We ran DFT (LDA) on wurtzite LiBr (at a pressure of 4.5 GPa) and found that its electron effective mass m* is 0.38 m_e. When Ni$_5$Pd$_2$Pt$_2$ [C2/m, No. 12] is calculated with MACE-MPA-0 (machine-learned potential), the G$_{VRH}$ is 75.56 GPa, the Young's modulus E in the Hill approximation is 201.2 GPa, the Poisson's ratio (Hill) is 0.331, the longitudinal wave speed c$_L$ in a polycrystal is 4.870 km/s, the transverse sound velocity v$_t$ of the polycrystalline aggregate is 2.446 km/s and the Debye temperature derived from elastic moduli is 346.5 K. We ran TASK on Pb3CdS2Se2 [R3m] (-2.25% biaxial strain in the (11-20) plane) and found that its hole effective mass (harmonic mean over directions) is 0.327 m_e. We ran hybrid DFT (HSE06) on SrMgSn2O6 [R3] and found that its theoretical lowest direct band-gap energy E$_{dir}$ is 4.362 eV and its hole effective mass (harmonic mean over directions) is 3.029 m_e. We ran DFT (r2SCAN) on Ta2IrAl3 [P63/mmc] (at 16 GPa) and found that its volumetric strain is -6.616 %. We ran DFT (r2SCAN) on Ir$_7$Cr$_3$ [C2/m, No. 12] and found that its density of electronic states g(E) within roughly 0.2 eV on either side of the Fermi level is 0.693 states/eV per atom, its spin polarisation near the Fermi level is 41.20 % and its largest single-site spin moment (m$_{max}$) is 2.610 μB. We ran DFT-PBEsol on LiAg2TaSe4 [P-42m] and found that its atomic volume is 29 Å^3/atom. When A15 V$_3$Ge [Pm$\bar{3}$n, No. 223] (under +1.8% shear between [110] and [001]) is calculated with DFT-PBEsol, the density of electronic states g(E) within roughly 0.2 eV on either side of the Fermi level is 1.528 states/eV per atom, the E(ε) − E(0) is 0.180 meV atom⁻¹ and the shearing stress (τ) is 0.680 GPa. We ran DFT-PBEsol on MoNiCl$_6$ [R$\bar{3}$, No. 148] and found that its total magnetic moment per atom is 0.0 μ_B/atom. When GaCrMn$_2$O$_6$ [R3, No. 146] is calculated with DFT-PBEsol, the theoretical band-gap energy is 0.0 eV. We ran hybrid DFT (HSE06) on Ti$_6$C [P$\bar{3}$1m, No. 162] and found that its C33 is 299.3 GPa, its C44 is 89.35 GPa, its Poisson's ratio (Hill) is 0.228, its longitudinal wave speed c$_L$ in a polycrystal is 7.714 km/s, its transverse sound velocity v$_t$ of the polycrystalline aggregate is 4.577 km/s and its Debye temperature derived from elastic moduli is 603.7 K. When In$_2$CrSe$_2$S$_2$ [Imma, No. 74] (ferromagnetic (110) planes stacked antiferromagnetically) is calculated with DFT (r2SCAN), the total magnetic moment per atom is 0.0 μ_B/atom. When NiFe$_3$Zr$_2$ [R$\bar{3}$m, No. 166] is calculated with rVV10 (remark: not the ground state), the atomic volume is 14 Å^3/atom. When B$_8$N$_2$AsP$_3$Sb$_2$ [C2, No. 5] is calculated with r2SCANh, the theoretical band-gap energy is 2.1 eV. We ran BEEF-vdW on Cu$_3$Au$_2$Ca$_2$ [C2/m, No. 12] and found that its heat of formation is -0.4 eV atom⁻¹. We ran HISS on Mn$_4$TaTi$_3$ [C2/m, No. 12] and found that its density of electronic states g(E) within roughly 0.4 eV on either side of the Fermi level is 0.872 states/eV per atom. When NiMoNb$_2$ [Fm$\bar{3}$m, No. 225] is calculated with BEEF-vdW, the lowest optical-branch frequency at the BZ center (negative for an imaginary mode) is 156.0 1/cm. When Sn$_9$Si$_7$ [P3m1, No. 156] (-1.5% (0001) biaxial strain) is calculated with TASK, the density of electronic states g(E) within roughly 0.4 eV on either side of the Fermi level is 0.129 states/eV per atom. We ran DFT (r2SCAN) on CsAs$_4$N$_3$O$_6$ [P6/mmm, No. 191] (under +5.4% shear between [1$\bar{1}$00] and [11$\bar{2}$0]) (remark: doubtful) and found that its hole effective mass (harmonic mean over directions) is 2.454 m_e. We ran DFT-PBEsol on 2H-AlP (-0.75% (0001) biaxial strain) and found that its atomic volume is 20 Å^3/atom. We ran SevenNet-l3i5 (machine-learned potential) on Fe3CoPd4 [P4/mmm] and found that its B$_0$ is 193 GPa. We ran rev-vdW-DF2 on CdPb$_2$SeO$_6$ [Fm$\bar{3}$m, No. 225] (remark: doubtful: the gap is so narrow that the bands may be inverted) and found that its hole effective mass (harmonic mean over directions) is 1.721 m_e. When Sr$_2$Ba$_2$Mg$_2$P$_2$BiSb [Cm, No. 8] is calculated with DFT-PBEsol, the hole effective mass (harmonic mean over directions) is 0.282 m_e. When AgCaTeCl [R$\bar{3}$m, No. 166] is calculated with DFT (r2SCAN), the hole effective mass (harmonic mean over directions) is 0.558 m_e.